pristine bixbyite-type In2O3(111), O atom (bonded to H and C, and to In of the surface; donating an H bond to O) of intact adsorbed iPrOH, coverage = 0.56/nm2 by r2SCAN on r2SCAN+rVV10 geometries => O Bader charge (ground state) -1.24 e, net Bader charge of the core-ionized oxygen atom, core-hole charge included -0.78 e, core-hole-induced increase in the adsorbate's Bader electron count (overestimates CT) 0.20